r2SCAN+rVV10 predicts that orthorhombic cesium thallium oxide Cs$_{3}$TlO$_{2}$ in Pmmn, orthorhombic has a 2p-projected electron count per O site in the occupied bands of 5.2 and a DOS-weighted average of E − E$_{VBM}$ over occupied O 2p states of -1.02 eV. r²SCAN gives Ru3Rh in Pmmn a 4d-projected electron count per Ru site in the occupied bands of 7.1, an occupied Ru 4d band centre relative to E$_{F}$ of -3.31 eV, a 4d-projected electron count per Rh site in the occupied bands of 8.1 and an occupied Rh 4d band centre relative to E$_{F}$ of -3.63 eV.